{"compound": "monoclinic Ta2AlLuO8", "space_group": "P2", "method": "DFT-PBEsol", "density [g/cm³]": 8.563, "mean distance to the nearest neighbour [Å]": 1.935, "lattice constant a [Å]": 4.732, "lattice constant b [Å]": 5.621, "lattice constant c [Å]": 5.045, "β of the conventional cell [°]": 90.82}
{"compound": "indium(II) selenide", "system": "nanosheet, uniaxial ΔL/L0 = +0.8% along the in-plane direction orthogonal to a shortest lattice vector", "method": "DFT-PBEsol", "energy relative to the unstrained cell [meV/atom]": 0.304, "uniaxial stress, positive in tension [N/m]": 0.398}
{"compound": "orthorhombic TaSbSe5", "space_group": "Cmcm", "method": "DFT-PBE", "calculated band gap [eV]": 0.0}
{"compound": "cubic perovskite monostrontium ruthenate", "method": "DFT-PBE", "remark": "not the ground state", "lattice constant a [Å]": 3.972, "density [g/cm³]": 6.271, "mean distance to the nearest neighbour [Å]": 2.151, "lab value": "SrRuO3 (orthorhombic perovskite, Pnma): density 6518 kg/m³, or 6.518 g/cm³"}
{"compound": "cubic AlMo2", "space_group": "Fm-3m", "method": "PET-OMat-S (machine-learned potential)", "formation energy [eV/atom]": 0.8}
{"compound": "tetragonal CoFeMn2", "space_group": "P4/mmm", "method": "DFT (LDA)", "density of states at the Fermi level [states/eV per atom]": 1.148, "mean Fermi velocity [10⁵ m/s]": 1.978, "spin polarisation near the Fermi level [%]": 72.58, "largest spin moment on one atom [μB]": 2.030}
{"compound": "WNbS4", "system": "nanosheet, ε_biax = +2.4% in plane", "method": "RPBE", "density of states within about 0.2 eV of the Fermi level [states/eV per atom]": 0.418}
{"compound": "CrTaS4", "space_group": "P-6m2", "method": "rSCAN", "density of states within about 0.2 eV of the Fermi level [states/eV per atom]": 0.401}
{"compound": "SrIrCd4", "space_group": "Pmma", "system": "+3% biaxial strain in the (001) plane", "method": "PET-MAD-S 1.6 (machine-learned potential)", "energy relative to the unstrained cell [meV/atom]": 8.724, "mean in-plane stress, positive in tension [GPa]": 1.867}
{"compound": "orthorhombic Pb7Sn", "space_group": "Pmm2", "method": "DFT-PBE", "density [g/cm³]": 7.558, "mean distance to the nearest neighbour [Å]": 3.016, "lattice constant a [Å]": 4.944, "lattice constant b [Å]": 9.905, "lattice constant c [Å]": 7.040, "mean distance from the Pb site to its 4 nearest neighbours [Å]": 3.044}
{"compound": "SnHf3S8", "system": "nanosheet", "method": "HSEsol", "calculated smallest direct gap [eV]": 0.844}
{"compound": "KBBF (KBe2BO3F2)", "space_group": "R32", "system": "-0.75% biaxial strain in the (0001) plane", "method": "DFT-r2SCAN", "electron effective mass [m_e]": 0.59}
{"compound": "tetragonal ZnBaSbF", "space_group": "P4/nmm", "system": "same cell size and shape as BaZnAsF", "method": "PET-MAD-S 1.6+D3(BJ) (machine-learned potential)", "elastic constant C44 [GPa]": 34.17, "Poisson's ratio (Hill average)": 0.335, "longitudinal speed of sound in a polycrystal [km/s]": 4.242, "transverse speed of sound in a polycrystal [km/s]": 2.113, "elastic Debye temperature [K]": 255.6}
{"compound": "SnSiO4", "space_group": "P2", "method": "DFT-HSE06", "calculated band gap [eV]": 4.0}
{"compound": "NbNi9Al2", "space_group": "P4/mmm", "system": "+0.75% uniaxial strain along [100]", "method": "PW91", "calculated band gap [eV]": 0.0}
{"compound": "CuGaS2", "space_group": "Ama2", "method": "DFT-r2SCAN", "energy relative to the I-42d order [meV/atom]": 50.80}
{"compound": "orthorhombic GdLiGeO4", "space_group": "Pnma", "method": "PBE+U", "volume [Å³/atom]": 14}
{"compound": "YScN2", "space_group": "C2/m", "method": "PET-OMat-S (machine-learned potential)", "formation energy [eV/atom]": -1.8}
{"compound": "monoclinic NbTaLi2O6", "space_group": "C2", "system": "(100) in-plane biaxial strain of -1%", "method": "DFT-PBEsol", "electron effective mass [m_e]": 1.46}
{"compound": "WC-type niobium(III) nitride", "system": "(0001) in-plane biaxial strain of +1.5%", "method": "SevenNet-0 (machine-learned potential)", "remark": "without LO-TO splitting", "highest zone-center phonon [cm-1]": 561}
{"compound": "orthorhombic In4PAs2Sb", "space_group": "Pmm2", "method": "DFT-PBE", "volume [Å³/atom]": 30}
{"compound": "monoclinic Nb3VTa2C6", "space_group": "C2/m", "system": "(100) in-plane biaxial strain of +2.25%", "method": "DFT-PBEsol", "volume [Å³/atom]": 11}
{"compound": "B2 CuZr", "method": "DFT-PBEsol", "bulk modulus [GPa]": 130, "lab value": "CuZr (amorphous): bulk modulus 101.2 GPa"}
{"compound": "Ta2O5", "space_group": "Pbam", "system": "+3.38% shear strain between [010] and [100]", "method": "PET-OMat-S (machine-learned potential)", "energy relative to the unstrained cell [meV/atom]": 1.387, "shear stress [GPa]": 0.684}